DFT results

InSnBi (I4mm, no. 107), (100) surface plane, 7.2 Å thick film by HSEsol (remark: doubtful: it includes the strain energy of another functional's geometry) => surface energy 0.3 J/m²
Zr6AuSn2 (P31m) by r2SCAN => density of states within about 0.4 eV of the Fermi level 0.893 states/eV per atom